Simulation summary

Ag at an interstitial site in MgHg2Te3 [Cc] was studied in r2SCAN+rVV10, where its net spin moment change of the simulation cell after inserting one silver atom equals 0.00 μB.
Ag at an interstitial site in Mg14GeTe16 [Cmm2] was studied in r2SCAN+rVV10, where its net spin moment change of the simulation cell after inserting one silver atom equals 0.75 μB.